Relaxed structures from a DFT study of Cu(dmap)2 adsorbed on Al-terminated θ-CuAl2(001) precovered with 2.7 C2H5 per nm²

They can include metastable forms and reference structures, such as a clean host or a free molecule. Learned potentials proposed many of the starting structures, and made any amorphous part.

A slab (Al80C20Cu31H49N2O2), relaxed in rev-vdW-DF2 with the first 60 atoms held:
184
Lattice="13.5152 0 0 0 13.5152 0 0 0 25" pbc="T T F"
Al 2.275 0.068 6
Al 5.474 0.428 6
Al 13.447 2.275 6
Al 3.131 2.635 6
Al 7.681 2.771 6
Al 10.88 3.131 6
Al 5.338 4.978 6
Al 8.537 5.338 6
Al 13.087 5.474 6
Al 2.771 5.834 6
Al 10.744 7.681 6
Al 0.428 8.041 6
Al 4.978 8.177 6
Al 8.177 8.537 6
Al 2.635 10.384 6
Al 5.834 10.744 6
Al 10.384 10.88 6
Al 0.068 11.24 6
Al 8.041 13.087 6
Al 11.24 13.447 6
Cu 0 0 7.218
Cu 9.461 1.352 7.218
Cu 5.406 2.703 7.218
Cu 1.352 4.055 7.218
Cu 10.812 5.406 7.218
Cu 6.758 6.758 7.218
Cu 2.703 8.109 7.218
Cu 12.164 9.461 7.218
Cu 8.109 10.812 7.218
Cu 4.055 12.164 7.218
Al 3.987 0.924 8.435
Al 7.186 1.284 8.435
Al 11.736 1.419 8.435
Al 1.419 1.779 8.435
Al 9.393 3.627 8.435
Al 12.591 3.987 8.435
Al 3.627 4.122 8.435
Al 6.826 4.482 8.435
Al 1.284 6.33 8.435
Al 4.482 6.69 8.435
Al 9.033 6.826 8.435
Al 12.232 7.186 8.435
Al 6.69 9.033 8.435
Al 9.889 9.393 8.435
Al 0.924 9.529 8.435
Al 4.122 9.889 8.435
Al 12.096 11.736 8.435
Al 1.779 12.096 8.435
Al 6.33 12.232 8.435
Al 9.529 12.591 8.435
Cu 0 0 9.653
Cu 9.461 1.352 9.653
Cu 5.406 2.703 9.653
Cu 1.352 4.055 9.653
Cu 10.812 5.406 9.653
Cu 6.758 6.758 9.653
Cu 2.703 8.109 9.653
Cu 12.164 9.461 9.653
Cu 8.109 10.812 9.653
Cu 4.055 12.164 9.653
Al 10.928 3.095 10.733
Al 2.827 5.817 10.747
Al 10.418 10.985 10.718
Al 7.965 13.094 10.748
Al 5.419 0.434 10.818
Al 13.482 2.241 10.814
Al 5.359 4.96 10.838
Al 8.517 5.295 10.779
Al 13.112 5.518 10.768
Al 10.711 7.688 10.823
Al 4.957 8.171 10.825
Al 2.598 10.397 10.754
Al 5.817 10.77 10.85
Al 0.079 11.237 10.799
Al 11.279 0.007 10.906
Al 2.266 0.073 10.93
Al 3.108 2.566 10.863
Al 7.662 2.764 10.872
Al 0.456 8.107 10.889
Al 8.175 8.501 10.851
Cu 9.479 1.34 12.136
Cu 1.317 3.999 12.091
Cu 10.807 5.428 12.073
Cu 12.175 9.427 12.137
Cu 8.048 10.803 12.104
Cu 4.063 12.195 12.14
Cu 0.007 0.027 12.219
Cu 5.376 2.663 12.156
Cu 6.707 6.721 12.184
Cu 2.686 8.099 12.165
Al 12.388 3.776 12.918
Al 3.623 4.303 12.944
Al 9.87 9.422 12.938
Al 7.181 1.003 12.988
Al 9.334 3.63 13.016
Al 1.313 6.256 13.033
Al 12.373 7.084 12.977
Al 6.495 9.046 12.969
Al 12.042 11.693 13.043
Al 1.707 11.822 12.992
Al 9.541 12.517 13.009
Al 4.023 9.931 13.055
Al 8.971 6.652 13.162
Al 6.589 4.475 13.367
Al 4.462 6.806 13.403
Al 4.526 0.703 13.472
Al 0.789 2.012 13.514
Al 0.824 9.319 13.538
Al 6.289 11.923 13.537
Al 11.567 1.151 13.579
O 9.41 8.155 14.286
Cu 8.594 4.936 14.884
O 6.491 4.373 15.174
C 4.153 0.636 15.45
C 1.245 2.408 15.446
H 2.308 2.699 15.447
H 10.324 10.364 15.397
H 4.471 4.339 15.511
H 0.451 4.456 15.461
H 11.414 5.807 15.491
H 11.086 7.946 15.499
C 6.526 11.519 15.522
H 2.173 13.209 15.499
C 11.328 0.83 15.57
H 2.204 7.078 15.613
C 10.018 8.218 15.604
C 0.551 9.22 15.557
H 6.872 10.47 15.58
N 4.313 6.926 15.701
H 3.709 8.96 15.701
H 12.567 10.827 15.652
H 3.51 12.069 15.659
H 8.525 12.391 15.748
H 9.196 1.27 15.794
H 3.842 1.631 15.799
H 2.816 5.414 15.783
H 13.41 8.362 15.798
H 11.192 13.264 15.751
H 5.149 0.462 15.894
H 10.227 2.686 15.935
H 5.458 8.701 15.906
C 3.176 13.081 15.939
C 5.404 4.616 16.049
H 1.519 9.006 16.043
H 0.695 11.351 16.035
H 5.552 11.547 16.041
H 12.28 1.099 16.06
H 1.17 1.498 16.064
C 0.417 3.533 16.07
C 2.966 6.454 16.097
C 9.915 9.646 16.127
C 10.166 1.612 16.188
H 12.874 3.245 16.156
H 6.32 6.554 16.185
C 4.465 8.32 16.177
C 13.502 10.515 16.152
C 7.53 12.432 16.229
H 7.216 13.489 16.195
H 8.865 9.916 16.317
C 5.338 6.11 16.415
C 10.977 5.517 16.457
N 9.531 5.835 16.495
H 11.104 4.436 16.576
C 9.327 7.304 16.61
H 8.243 7.506 16.581
H 5.639 2.68 16.97
H 3.049 13.096 17.038
H 0.771 3.796 17.086
H 10.492 9.76 17.056
H 2.848 6.527 17.195
H 13.274 10.427 17.23
H 10.127 1.526 17.29
C 5.511 3.725 17.282
H 11.51 6.035 17.279
H 4.336 8.364 17.275
H 7.676 12.17 17.294
H 5.151 6.235 17.502
H 9.004 4.121 17.627
H 9.697 7.611 17.61
C 8.95 5.215 17.708
H 7.901 5.518 17.808
H 4.596 3.797 17.892
H 6.367 4.005 17.913
H 9.502 5.541 18.611

A slab (Al80C20Cu31H49N2O2), relaxed in rev-vdW-DF2 with the first 60 atoms held:
184
Lattice="13.5152 0 0 0 13.5152 0 0 0 25" pbc="T T F"
Al 2.275 0.068 6
Al 5.474 0.428 6
Al 13.447 2.275 6
Al 3.131 2.635 6
Al 7.681 2.771 6
Al 10.88 3.131 6
Al 5.338 4.978 6
Al 8.537 5.338 6
Al 13.087 5.474 6
Al 2.771 5.834 6
Al 10.744 7.681 6
Al 0.428 8.041 6
Al 4.978 8.177 6
Al 8.177 8.537 6
Al 2.635 10.384 6
Al 5.834 10.744 6
Al 10.384 10.88 6
Al 0.068 11.24 6
Al 8.041 13.087 6
Al 11.24 13.447 6
Cu 0 0 7.218
Cu 9.461 1.352 7.218
Cu 5.406 2.703 7.218
Cu 1.352 4.055 7.218
Cu 10.812 5.406 7.218
Cu 6.758 6.758 7.218
Cu 2.703 8.109 7.218
Cu 12.164 9.461 7.218
Cu 8.109 10.812 7.218
Cu 4.055 12.164 7.218
Al 3.987 0.924 8.435
Al 7.186 1.284 8.435
Al 11.736 1.419 8.435
Al 1.419 1.779 8.435
Al 9.393 3.627 8.435
Al 12.591 3.987 8.435
Al 3.627 4.122 8.435
Al 6.826 4.482 8.435
Al 1.284 6.33 8.435
Al 4.482 6.69 8.435
Al 9.033 6.826 8.435
Al 12.232 7.186 8.435
Al 6.69 9.033 8.435
Al 9.889 9.393 8.435
Al 0.924 9.529 8.435
Al 4.122 9.889 8.435
Al 12.096 11.736 8.435
Al 1.779 12.096 8.435
Al 6.33 12.232 8.435
Al 9.529 12.591 8.435
Cu 0 0 9.653
Cu 9.461 1.352 9.653
Cu 5.406 2.703 9.653
Cu 1.352 4.055 9.653
Cu 10.812 5.406 9.653
Cu 6.758 6.758 9.653
Cu 2.703 8.109 9.653
Cu 12.164 9.461 9.653
Cu 8.109 10.812 9.653
Cu 4.055 12.164 9.653
Al 5.553 0.412 10.745
Al 13.368 2.312 10.74
Al 2.277 0.077 10.8
Al 7.708 2.793 10.79
Al 5.351 4.981 10.832
Al 8.547 5.327 10.811
Al 2.825 5.817 10.754
Al 10.676 7.713 10.764
Al 0.425 8.026 10.781
Al 4.981 8.158 10.801
Al 8.14 8.56 10.842
Al 5.84 10.704 10.767
Al 3.135 2.666 10.864
Al 10.815 3.152 10.882
Al 13.075 5.443 10.869
Al 2.595 10.402 10.898
Al 10.383 10.877 10.855
Al 0.105 11.23 10.889
Al 8.111 13.075 10.886
Al 11.239 13.443 10.86
Cu 5.386 2.774 12.127
Cu 1.356 4.069 12.117
Cu 2.705 8.163 12.129
Cu 12.174 9.465 12.087
Cu 4.032 12.143 12.109
Cu 0.02 13.502 12.136
Cu 9.489 1.351 12.211
Cu 10.82 5.353 12.164
Cu 6.744 6.781 12.153
Cu 8.134 10.802 12.193
Al 4.003 0.969 12.979
Al 11.873 1.706 12.99
Al 1.409 1.827 13.029
Al 7.061 4.419 12.993
Al 1.29 6.338 12.984
Al 4.406 6.498 13.006
Al 9.079 6.958 12.966
Al 12.231 7.161 12.978
Al 4.425 9.784 12.96
Al 11.973 11.815 13.03
Al 6.304 12.31 13.011
Al 7.143 1.31 13.053
Al 0.723 9.026 13.423
Al 10.019 9.516 13.354
Al 9.629 3.567 13.542
Al 3.532 3.968 13.498
Al 6.955 8.971 13.46
Al 1.986 12.672 13.476
Al 9.206 12.694 13.495
Al 12.742 4.244 13.573
Cu 10.825 11.546 15.046
O 10.26 9.478 15.152
O 8.832 12.519 15.272
C 0.599 9.241 15.416
C 2.237 12.24 15.43
C 3.426 3.687 15.497
C 13.189 4.715 15.504
H 0.631 5.269 15.474
H 9.215 7.745 15.479
H 2.491 11.168 15.479
C 9.782 3.689 15.564
H 5.628 7.317 15.646
H 4.295 12.976 15.602
H 2.783 2.825 15.738
H 13.132 8.792 15.652
N 6.954 8.971 15.714
H 4.925 9.6 15.733
H 0.503 10.309 15.666
H 11.466 0.878 15.773
H 5.316 2.633 15.814
H 10.412 4.571 15.774
H 7.342 6.882 15.843
H 6.125 10.924 15.81
H 9.314 0.912 15.946
H 10.348 2.821 15.94
H 5.45 4.391 15.94
H 2.903 4.58 15.888
H 12.448 5.437 15.893
H 0.436 2.722 16.02
H 7.893 4.705 15.986
H 1.75 7.489 16.041
C 9.487 8.672 16.035
H 2.702 8.977 15.977
H 1.278 12.35 15.965
H 12.977 0.004 16.086
H 7.787 2.955 16.117
C 6.57 7.602 16.139
C 3.33 13.052 16.134
H 6.858 0.53 16.205
H 3.078 0.608 16.187
C 4.791 3.536 16.169
C 1.707 8.575 16.233
C 5.89 9.907 16.157
H 8.332 10.47 16.237
C 8.453 3.812 16.31
C 8.937 13.46 16.335
C 8.197 9.396 16.435
C 12.003 0.273 16.515
C 13.325 3.523 16.454
H 12.342 3.085 16.675
N 11.243 12.563 16.828
H 11.272 7.815 16.903
C 7.568 0.174 16.966
H 6.433 7.569 17.235
C 10.318 8.246 17.238
H 3.502 12.703 17.169
H 4.72 3.463 17.27
H 1.569 8.709 17.321
H 5.823 9.901 17.261
H 12.16 0.877 17.43
H 0.272 3.804 17.417
H 8.587 3.887 17.405
H 12.978 11.491 17.38
H 7.176 12.748 17.384
C 9.913 12.913 17.383
H 7.999 9.261 17.518
H 7.617 0.924 17.771
H 9.777 7.487 17.825
C 12.01 11.778 17.813
H 9.48 11.99 17.805
H 10.535 9.097 17.901
H 11.46 10.867 18.072
H 10.031 0.129 18.21
H 12.188 12.368 18.734

A slab (Al80C20Cu31H49N2O2), relaxed in rev-vdW-DF2 with the first 60 atoms held:
184
Lattice="13.5152 0 0 0 13.5152 0 0 0 25" pbc="T T F"
Al 2.275 0.068 6
Al 5.474 0.428 6
Al 13.447 2.275 6
Al 3.131 2.635 6
Al 7.681 2.771 6
Al 10.88 3.131 6
Al 5.338 4.978 6
Al 8.537 5.338 6
Al 13.087 5.474 6
Al 2.771 5.834 6
Al 10.744 7.681 6
Al 0.428 8.041 6
Al 4.978 8.177 6
Al 8.177 8.537 6
Al 2.635 10.384 6
Al 5.834 10.744 6
Al 10.384 10.88 6
Al 0.068 11.24 6
Al 8.041 13.087 6
Al 11.24 13.447 6
Cu 0 0 7.218
Cu 9.461 1.352 7.218
Cu 5.406 2.703 7.218
Cu 1.352 4.055 7.218
Cu 10.812 5.406 7.218
Cu 6.758 6.758 7.218
Cu 2.703 8.109 7.218
Cu 12.164 9.461 7.218
Cu 8.109 10.812 7.218
Cu 4.055 12.164 7.218
Al 3.987 0.924 8.435
Al 7.186 1.284 8.435
Al 11.736 1.419 8.435
Al 1.419 1.779 8.435
Al 9.393 3.627 8.435
Al 12.591 3.987 8.435
Al 3.627 4.122 8.435
Al 6.826 4.482 8.435
Al 1.284 6.33 8.435
Al 4.482 6.69 8.435
Al 9.033 6.826 8.435
Al 12.232 7.186 8.435
Al 6.69 9.033 8.435
Al 9.889 9.393 8.435
Al 0.924 9.529 8.435
Al 4.122 9.889 8.435
Al 12.096 11.736 8.435
Al 1.779 12.096 8.435
Al 6.33 12.232 8.435
Al 9.529 12.591 8.435
Cu 0 0 9.653
Cu 9.461 1.352 9.653
Cu 5.406 2.703 9.653
Cu 1.352 4.055 9.653
Cu 10.812 5.406 9.653
Cu 6.758 6.758 9.653
Cu 2.703 8.109 9.653
Cu 12.164 9.461 9.653
Cu 8.109 10.812 9.653
Cu 4.055 12.164 9.653
Al 2.861 5.819 10.725
Al 10.411 10.989 10.71
Al 7.946 13.109 10.749
Al 2.269 0.037 10.809
Al 11.256 0.015 10.845
Al 3.133 2.565 10.758
Al 5.381 4.968 10.835
Al 8.532 5.297 10.781
Al 13.107 5.483 10.772
Al 10.706 7.665 10.822
Al 4.958 8.174 10.828
Al 8.173 8.498 10.848
Al 2.6 10.393 10.763
Al 0.091 11.223 10.787
Al 5.408 0.431 10.866
Al 13.415 2.274 10.876
Al 7.665 2.761 10.867
Al 10.93 3.118 10.896
Al 0.456 8.081 10.87
Al 5.812 10.786 10.863
Cu 5.387 2.667 12.138
Cu 1.373 3.997 12.056
Cu 10.869 5.363 12.139
Cu 12.173 9.42 12.133
Cu 8.034 10.804 12.11
Cu 4.059 12.213 12.147
Cu 13.481 0.014 12.161
Cu 9.46 1.368 12.156
Cu 6.708 6.721 12.2
Cu 2.688 8.123 12.161
Al 1.677 1.672 12.928
Al 3.639 4.265 12.932
Al 9.855 9.402 12.91
Al 7.112 1.028 13.007
Al 9.229 3.673 13.044
Al 1.362 6.274 12.986
Al 12.385 7.12 12.969
Al 6.493 9.053 12.975
Al 12.021 11.675 12.995
Al 1.721 11.892 12.998
Al 9.466 12.527 12.998
Al 4.028 9.951 13.052
Al 8.988 6.635 13.165
Al 12.834 4.324 13.364
Al 6.483 4.484 13.408
Al 4.436 6.796 13.394
Al 4.224 0.832 13.495
Al 11.501 0.812 13.537
Al 0.842 9.379 13.516
Al 6.239 11.983 13.531
O 9.402 8.159 14.269
Cu 8.446 5.005 14.916
O 6.386 4.362 15.22
H 1.769 3.652 15.34
C 13.117 3.981 15.347
H 10.252 10.427 15.342
C 4.084 0.835 15.515
H 0.83 2.166 15.464
H 4.364 4.373 15.548
C 0.546 9.253 15.532
C 6.377 11.624 15.53
C 11.469 0.949 15.551
H 2.149 7.162 15.577
H 10.949 8.009 15.647
C 9.882 8.3 15.631
H 6.669 10.564 15.648
H 12.456 10.753 15.603
H 2.029 0.09 15.665
H 11.159 5.873 15.669
N 4.253 6.972 15.688
H 3.689 9.018 15.663
H 3.816 1.878 15.766
H 10.13 2.674 15.777
C 0.854 3.223 15.782
H 12.227 3.5 15.775
H 13.156 5.003 15.766
H 2.729 5.491 15.785
H 13.456 8.358 15.773
H 8.396 12.427 15.823
H 9.31 1.123 15.874
H 12.401 1.405 15.917
H 5.431 8.726 15.879
H 3.257 12.346 15.856
H 11.505 13.41 15.883
H 5.066 0.643 15.977
H 1.52 9.11 16.032
H 0.543 11.396 15.984
H 5.378 11.716 15.99
C 5.298 4.646 16.085
C 2.895 6.534 16.079
C 4.43 8.367 16.149
C 9.754 9.755 16.061
H 8.697 10.051 16.126
C 13.408 10.514 16.111
C 3.028 13.4 16.088
H 7.112 0.073 16.165
C 10.242 1.639 16.151
H 6.246 6.569 16.178
C 7.383 12.522 16.254
C 5.257 6.148 16.419
H 8.008 7.693 16.484
C 10.677 5.634 16.625
N 9.243 5.981 16.574
C 9.076 7.457 16.614
H 10.773 4.557 16.798
H 0.982 3.219 16.881
H 10.233 9.913 17.039
H 5.509 2.731 17.058
H 2.768 6.629 17.175
H 4.296 8.426 17.247
H 13.183 10.424 17.189
H 2.936 13.482 17.187
H 10.281 1.685 17.256
C 5.376 3.782 17.341
H 7.467 12.294 17.333
H 11.184 6.177 17.448
H 5.072 6.299 17.503
H 9.374 7.797 17.627
H 8.621 4.329 17.743
C 8.599 5.426 17.785
H 7.559 5.764 17.84
H 4.444 3.869 17.923
H 6.212 4.077 17.991
H 9.131 5.767 18.694

A slab (Al80C20Cu31H49N2O2), relaxed in rev-vdW-DF2 with the first 60 atoms held:
184
Lattice="13.5152 0 0 0 13.5152 0 0 0 25" pbc="T T F"
Al 2.275 0.068 6
Al 5.474 0.428 6
Al 13.447 2.275 6
Al 3.131 2.635 6
Al 7.681 2.771 6
Al 10.88 3.131 6
Al 5.338 4.978 6
Al 8.537 5.338 6
Al 13.087 5.474 6
Al 2.771 5.834 6
Al 10.744 7.681 6
Al 0.428 8.041 6
Al 4.978 8.177 6
Al 8.177 8.537 6
Al 2.635 10.384 6
Al 5.834 10.744 6
Al 10.384 10.88 6
Al 0.068 11.24 6
Al 8.041 13.087 6
Al 11.24 13.447 6
Cu 0 0 7.218
Cu 9.461 1.352 7.218
Cu 5.406 2.703 7.218
Cu 1.352 4.055 7.218
Cu 10.812 5.406 7.218
Cu 6.758 6.758 7.218
Cu 2.703 8.109 7.218
Cu 12.164 9.461 7.218
Cu 8.109 10.812 7.218
Cu 4.055 12.164 7.218
Al 3.987 0.924 8.435
Al 7.186 1.284 8.435
Al 11.736 1.419 8.435
Al 1.419 1.779 8.435
Al 9.393 3.627 8.435
Al 12.591 3.987 8.435
Al 3.627 4.122 8.435
Al 6.826 4.482 8.435
Al 1.284 6.33 8.435
Al 4.482 6.69 8.435
Al 9.033 6.826 8.435
Al 12.232 7.186 8.435
Al 6.69 9.033 8.435
Al 9.889 9.393 8.435
Al 0.924 9.529 8.435
Al 4.122 9.889 8.435
Al 12.096 11.736 8.435
Al 1.779 12.096 8.435
Al 6.33 12.232 8.435
Al 9.529 12.591 8.435
Cu 0 0 9.653
Cu 9.461 1.352 9.653
Cu 5.406 2.703 9.653
Cu 1.352 4.055 9.653
Cu 10.812 5.406 9.653
Cu 6.758 6.758 9.653
Cu 2.703 8.109 9.653
Cu 12.164 9.461 9.653
Cu 8.109 10.812 9.653
Cu 4.055 12.164 9.653
Al 5.504 0.408 10.779
Al 13.422 2.287 10.823
Al 3.12 2.609 10.85
Al 7.714 2.799 10.805
Al 5.339 4.995 10.78
Al 13.069 5.524 10.785
Al 2.798 5.836 10.78
Al 0.393 8.057 10.832
Al 8.249 8.492 10.767
Al 2.572 10.425 10.772
Al 10.392 10.843 10.806
Al 0.02 11.27 10.845
Al 8.029 13.074 10.836
Al 11.242 13.391 10.755
Al 2.286 0.068 10.863
Al 10.815 3.161 10.883
Al 8.549 5.371 10.879
Al 10.808 7.654 10.873
Al 4.973 8.163 10.855
Al 5.848 10.747 10.852
Cu 9.435 1.326 12.136
Cu 5.417 2.725 12.088
Cu 1.368 4.038 12.146
Cu 6.732 6.739 12.129
Cu 2.701 8.1 12.127
Cu 8.109 10.832 12.147
Cu 4.088 12.164 12.091
Cu 0.073 0.013 12.183
Cu 10.734 5.43 12.217
Cu 12.148 9.485 12.2
Al 1.101 6.392 12.931
Al 4.003 0.969 13.039
Al 7.092 1.073 13.005
Al 11.742 1.454 12.974
Al 12.558 3.982 13.012
Al 3.734 4.395 12.954
Al 7.001 4.383 12.984
Al 6.659 9.028 13
Al 9.781 9.169 12.995
Al 0.976 9.724 12.981
Al 4.133 9.895 13.015
Al 9.821 12.462 12.968
Al 1.181 1.909 13.448
Al 1.953 12.263 13.373
Al 9.57 3.482 13.527
Al 4.553 6.957 13.522
Al 11.849 7.281 13.532
Al 12.388 11.765 13.478
Al 6.227 12.002 13.497
Al 8.843 6.585 13.562
Cu 2.828 0.832 15.045
O 2.177 12.308 15.166
O 0.919 1.925 15.258
C 9.757 3.2 15.527
H 13.105 6.212 15.464
C 8.315 6.568 15.523
C 4.478 7.135 15.539
C 12.523 7.153 15.452
H 13.297 7.945 15.495
C 6.157 11.768 15.506
H 3.832 3.681 15.594
H 1.685 3.827 15.621
H 7.397 5.96 15.6
H 7.241 8.481 15.575
H 1.104 10.606 15.572
H 11.741 0.457 15.735
H 10.506 2.407 15.696
H 10.98 10.392 15.682
N 12.405 11.958 15.742
H 10.431 12.75 15.676
H 8.005 1.913 15.801
H 2.526 6.154 15.775
H 2.445 7.92 15.762
H 5.766 10.768 15.765
H 5.397 12.495 15.849
H 5.228 2.626 15.904
H 5.091 6.309 15.946
H 4.967 8.07 15.862
H 8.248 11.261 15.887
H 12.726 3.838 15.983
H 10.183 4.119 15.968
H 8.941 8.607 16.044
H 12.649 9.866 16.016
H 7.91 13.003 15.953
H 7.69 3.631 16.111
H 9.08 6.041 16.113
C 3.056 7.067 16.105
C 8.054 7.955 16.113
C 1.404 11.546 16.088
C 11.408 12.994 16.111
C 8.444 2.835 16.227
C 1.194 2.992 16.165
C 11.907 10.647 16.218
C 7.499 12.008 16.203
C 4.312 3.04 16.346
H 0.331 13.388 16.302
C 0.142 12.318 16.482
N 3.409 1.935 16.735
C 11.634 7.203 16.696
H 10.948 8.062 16.694
C 13.412 3.506 16.776
H 11.011 6.3 16.774
H 3.2 10.718 16.953
H 4.572 3.659 17.228
H 3.038 7.073 17.21
H 7.749 7.915 17.174
H 11.313 13.043 17.212
C 2.129 2.473 17.261
H 8.575 2.662 17.311
H 12.907 2.705 17.341
H 11.7 10.687 17.304
C 2.253 11.161 17.291
H 7.427 11.952 17.304
H 5.022 0.725 17.361
H 0.08 4.358 17.451
H 12.235 7.26 17.622
H 13.44 12.18 17.559
C 4.089 1.135 17.771
H 1.613 1.65 17.784
H 1.722 10.426 17.917
H 2.483 12.037 17.916
H 2.334 3.275 18
H 3.446 0.304 18.082
H 4.33 1.757 18.656

A slab (Al80C20Cu31H49N2O2), relaxed in rev-vdW-DF2 with the first 60 atoms held:
184
Lattice="13.5152 0 0 0 13.5152 0 0 0 25" pbc="T T F"
Al 2.275 0.068 6
Al 5.474 0.428 6
Al 13.447 2.275 6
Al 3.131 2.635 6
Al 7.681 2.771 6
Al 10.88 3.131 6
Al 5.338 4.978 6
Al 8.537 5.338 6
Al 13.087 5.474 6
Al 2.771 5.834 6
Al 10.744 7.681 6
Al 0.428 8.041 6
Al 4.978 8.177 6
Al 8.177 8.537 6
Al 2.635 10.384 6
Al 5.834 10.744 6
Al 10.384 10.88 6
Al 0.068 11.24 6
Al 8.041 13.087 6
Al 11.24 13.447 6
Cu 0 0 7.218
Cu 9.461 1.352 7.218
Cu 5.406 2.703 7.218
Cu 1.352 4.055 7.218
Cu 10.812 5.406 7.218
Cu 6.758 6.758 7.218
Cu 2.703 8.109 7.218
Cu 12.164 9.461 7.218
Cu 8.109 10.812 7.218
Cu 4.055 12.164 7.218
Al 3.987 0.924 8.435
Al 7.186 1.284 8.435
Al 11.736 1.419 8.435
Al 1.419 1.779 8.435
Al 9.393 3.627 8.435
Al 12.591 3.987 8.435
Al 3.627 4.122 8.435
Al 6.826 4.482 8.435
Al 1.284 6.33 8.435
Al 4.482 6.69 8.435
Al 9.033 6.826 8.435
Al 12.232 7.186 8.435
Al 6.69 9.033 8.435
Al 9.889 9.393 8.435
Al 0.924 9.529 8.435
Al 4.122 9.889 8.435
Al 12.096 11.736 8.435
Al 1.779 12.096 8.435
Al 6.33 12.232 8.435
Al 9.529 12.591 8.435
Cu 0 0 9.653
Cu 9.461 1.352 9.653
Cu 5.406 2.703 9.653
Cu 1.352 4.055 9.653
Cu 10.812 5.406 9.653
Cu 6.758 6.758 9.653
Cu 2.703 8.109 9.653
Cu 12.164 9.461 9.653
Cu 8.109 10.812 9.653
Cu 4.055 12.164 9.653
Al 5.492 0.425 10.747
Al 2.871 5.787 10.687
Al 10.618 7.711 10.728
Al 0.118 11.236 10.732
Al 13.438 2.25 10.758
Al 10.902 3.082 10.75
Al 5.395 4.953 10.835
Al 8.49 5.271 10.84
Al 13.128 5.469 10.842
Al 0.451 8.031 10.846
Al 5.008 8.225 10.809
Al 2.669 10.405 10.791
Al 10.385 10.893 10.793
Al 7.997 13.077 10.787
Al 11.248 13.443 10.824
Al 2.287 0.025 10.872
Al 3.139 2.623 10.851
Al 7.678 2.771 10.935
Al 8.059 8.549 10.922
Al 5.853 10.781 10.867
Cu 1.359 4.032 12.115
Cu 10.802 5.295 12.082
Cu 2.686 8.159 12.113
Cu 12.195 9.419 12.106
Cu 4.1 12.157 12.128
Cu 9.438 1.3 12.162
Cu 5.379 2.757 12.161
Cu 6.73 6.73 12.159
Cu 8.041 10.773 12.171
Cu 0.02 13.471 12.174
Al 12.258 7.143 12.915
Al 1.033 9.906 12.925
Al 7.046 1.013 12.973
Al 1.523 1.71 12.987
Al 12.593 3.613 13.008
Al 4.31 6.542 12.973
Al 4.305 9.83 12.998
Al 12.059 11.681 13.011
Al 9.541 12.497 13.015
Al 4.055 0.901 13.06
Al 1.476 6.26 13.051
Al 9.051 6.846 13.068
Al 9.905 9.348 13.053
Al 9.807 3.381 13.318
Al 11.632 1.047 13.431
Al 6.161 4.699 13.507
Al 6.842 8.915 13.509
Al 3.418 3.88 13.578
Al 6.239 11.964 13.561
Al 2.006 12.357 13.572
O 0.091 6.765 14.235
Cu 10.94 5.588 14.417
O 9.714 3.595 15.098
H 0.366 8.624 15.118
C 6.652 4.284 15.397
H 7.749 4.322 15.421
C 0.166 7.574 15.433
H 9.243 1.64 15.527
H 6.391 3.212 15.487
H 1.777 3.566 15.498
C 2.881 3.669 15.535
H 11.67 8.338 15.51
C 6.939 8.577 15.505
H 13.427 13.174 15.539
N 11.657 0.806 15.641
H 0.171 1.423 15.618
H 7.484 7.627 15.641
C 6.38 11.991 15.59
C 2.375 12.329 15.576
H 3.478 12.31 15.639
H 2.282 7.336 15.749
H 4.958 7.673 15.729
H 7.343 11.497 15.817
H 11.259 12.25 15.823
H 7.124 0.524 15.858
H 11.89 2.868 15.869
H 2.191 10.182 15.931
C 13.077 0.589 15.999
H 3.306 1.571 15.969
C 9.77 2.49 16.006
H 3.071 4.656 15.993
H 4.981 9.415 16.034
H 7.551 9.361 15.984
H 5.599 11.35 16.026
H 9.816 13.277 15.952
H 5.379 0.368 16.07
C 12.298 7.648 16.1
H 2.074 13.274 16.056
N 11.505 6.395 16.24
C 5.561 8.488 16.169
C 10.878 13.199 16.221
C 11.23 2.084 16.273
C 1.343 7.144 16.295
H 9.721 7.537 16.334
H 0.705 11.077 16.277
C 1.808 11.131 16.343
C 6.337 13.37 16.252
C 3.48 2.567 16.408
H 4.568 2.683 16.519
H 13.068 4.985 16.51
H 4.997 5.235 16.505
C 6.084 5.085 16.57
H 1.318 6.08 16.561
H 6.543 6.081 16.626
C 10.23 6.753 16.912
H 9.58 5.869 16.956
H 13.19 0.526 17.097
H 8.006 3.063 17.144
C 12.22 5.4 17.067
H 12.436 8.1 17.105
H 1.371 7.743 17.218
C 9.056 2.807 17.318
H 11.527 4.588 17.315
H 5.622 8.292 17.255
H 10.98 13.21 17.322
H 6.472 13.313 17.348
H 11.421 1.993 17.361
H 3.051 2.552 17.427
H 2.074 11.153 17.416
H 6.281 4.586 17.537
H 9.539 3.648 17.84
H 10.423 7.123 17.938
H 9.095 1.93 17.983
H 12.581 5.859 18.007
